DFT results

RPBE gives Pt3Li2B (P4332) an E_form of -0.58 eV/atom.